DFT results

HSE06 with spin–orbit coupling predicts that monoclinic Ca₂Zn₂As₃ [C2/m] has a thermoelectric power of the undoped crystal at 600 K of -23 μV/K and a thermoelectric power of the undoped crystal at 900 K of 34 μV/K.
DFT-r2SCAN gives cubic YbAg [Pm3̄m] an Yb root mean square displacement (1D RMSD) at 298 K of 0.107 angstrom and an Ag root mean square displacement (1D RMSD) at 298 K of 0.134 angstrom.
r2SCAN with spin–orbit coupling predicts that electrons in KCu3Se2 [C2/m] (remark: The undoped crystal's own electrons and holes change the coefficient by 10 μV/K or more up to 10¹⁸ per cm³ at 600 K and up to 10¹⁹ at 900 K, and the second set's often at heavier doping and lower temperature too. Those values hang on the gap, and on giving electrons and holes the same relaxation time. r2SCAN usually makes a gap too narrow. HSE06 gives these bands a gap of 1.02 eV) has a Seebeck coefficient S at T = 300 K and doping concentration 1e+18 cm⁻³ of -289 μV/K, a Seebeck coefficient S at T = 300 K and doping concentration 1e+19 cm⁻³ of -123 μV/K and a Seebeck coefficient S at T = 300 K and doping concentration 1e+20 cm⁻³ of -41 μV/K.
HSE06 with spin–orbit coupling gives hole-type charge carriers in orthorhombic germanium selenide a Seebeck coefficient S at T = 600 K and doping concentration 1e+18 cm⁻³ of 650 μV/K, a Seebeck coefficient S at T = 600 K and doping concentration 1e+19 cm⁻³ of 452 μV/K, a Seebeck coefficient S at T = 600 K and doping concentration 1e+20 cm⁻³ of 261 μV/K and a Seebeck coefficient S at T = 600 K and doping concentration 1e+21 cm⁻³ of 99 μV/K.